Q: What does DFT-r2SCAN give for Al2WO6 (P-31m)?
A: The mean LO phonon frequency ωLO is 100 meV.

Task: estimate the DFT-r2SCAN result for Y6MgSi2S14 (P3).
Answer: mean LO phonon frequency ωLO 36 meV

Task: estimate the DFT-r2SCAN result for calcium nitride (C2/m).
Answer: mean LO phonon frequency ωLO 53 meV

Task: estimate the DFT-r2SCAN result for LaCuMgSe3 (P21/m).
Answer: mean LO phonon frequency ωLO 27 meV

Q: What does r2SCAN+rVV10 and r2SCAN give for Sr3AlSb3 (Cmce)?
A: The mean LO phonon frequency ωLO is 20 meV.

Task: estimate the DFT-r2SCAN result for BaZn2O3 (Immm).
Answer: mean LO phonon frequency ωLO 54 meV

Q: What does DFT-r2SCAN give for aluminum nitride (Fm-3m)?
A: The mean LO phonon frequency ωLO is 112 meV.

Q: What does DFT-r2SCAN give for pyrochlore Pt2In2O7?
A: The mean LO phonon frequency ωLO is 39 meV.

Task: estimate the r2SCAN+rVV10 and r2SCAN result for W2MoTe6 (P3m1).
Answer: mean LO phonon frequency ωLO 28 meV

Q: What does DFT-r2SCAN give for CdZn2S3 (Cc)?
A: The mean LO phonon frequency ωLO is 40 meV.

Q: What does DFT-r2SCAN give for potassium iodate (R3c)?
A: The mean LO phonon frequency ωLO is 28 meV.

Task: estimate the r2SCAN+rVV10 and r2SCAN result for K2PdP2 (Cmcm).
Answer: mean LO phonon frequency ωLO 19 meV

Q: What does DFT-r2SCAN give for Zr3SnO8 (I-42m)?
A: The mean LO phonon frequency ωLO is 58 meV.

Q: What does DFT-r2SCAN give for YAgZrS4 (Imma)?
A: The mean LO phonon frequency ωLO is 35 meV.

Q: What does r2SCAN+rVV10 and r2SCAN give for Sr3GeO (Pnma)?
A: The mean LO phonon frequency ωLO is 25 meV.

Task: estimate the DFT-r2SCAN result for Na4Mg(SCN)6 (P-31c).
Answer: mean LO phonon frequency ωLO 29 meV

Task: estimate the r2SCAN+rVV10 and r2SCAN result for WMoSe3S (P-6m2).
Answer: mean LO phonon frequency ωLO 36 meV

Q: What does r2SCAN+rVV10 and r2SCAN give for niobium oxytriiodide (C2)?
A: The mean LO phonon frequency ωLO is 46 meV.

Q: What does DFT-r2SCAN give for Ca2Ta2O7 (Fd-3m)?
A: The mean LO phonon frequency ωLO is 77 meV.

Task: estimate the DFT-r2SCAN result for TiMnPtAl (F-43m).
Answer: mean LO phonon frequency ωLO 43 meV

Q: What does r2SCAN+rVV10 and r2SCAN give for Sr2SnSeS3 (Ama2)?
A: The mean LO phonon frequency ωLO is 26 meV.

Q: What does r2SCAN+rVV10 and r2SCAN give for InS (P-6m2)?
A: The mean LO phonon frequency ωLO is 37 meV.

Task: estimate the DFT-r2SCAN result for K3Cu3P2 (R-3m).
Answer: mean LO phonon frequency ωLO 18 meV

Task: estimate the DFT-r2SCAN result for Ca2ScAlSe5 (Cmc21).
Answer: mean LO phonon frequency ωLO 27 meV

Task: estimate the DFT-r2SCAN result for pre-perovskite PTO (I4/m).
Answer: mean LO phonon frequency ωLO 53 meV

Q: What does r2SCAN+rVV10 and r2SCAN give for Ba2SrB2S6 (C2/m)?
A: The mean LO phonon frequency ωLO is 26 meV.

Q: What does r2SCAN+rVV10 and r2SCAN give for InGaS3 (Cmc21)?
A: The mean LO phonon frequency ωLO is 37 meV.

Q: What does r2SCAN+rVV10 and r2SCAN give for Ba2TeSe (R-3m)?
A: The mean LO phonon frequency ωLO is 19 meV.

Q: What does DFT-r2SCAN give for CuPtRhS4 (Imma)?
A: The mean LO phonon frequency ωLO is 39 meV.

Q: What does DFT-r2SCAN give for TbPtSb (F-43m)?
A: The mean LO phonon frequency ωLO is 17 meV.

Task: estimate the r2SCAN+rVV10 and r2SCAN result for PbVO3Cl (Pnma).
Answer: mean LO phonon frequency ωLO 39 meV

Task: estimate the r2SCAN+rVV10 and r2SCAN result for Ba3Sr3Bi2N2 (P63/mmc).
Answer: mean LO phonon frequency ωLO 26 meV